First-principles data

Formula & Case & Theory & Remark & ⁶⁷Zn C_Q [MHz] & EFG asymmetry parameter η \\
\hline
low-density amorphous structure of InGaZnO₄ at 5.24 grams per cubic centimetre & Zn atom (bonded to 4 O; 3.62 Å from the defect) at an O vacancy holding one H (charge +1; as H on metal; the missing O was bonded to 2 Ga and 1 Zn; nearest metals Ga at 1.8 Å, Zn at 2.0 Å, Ga at 2.7 Å, Zn at 3.1 Å and Zn at 3.6 Å) & r2SCAN & such values missed their lab check; a learned potential made the glass & 32.8 & 0.10 \\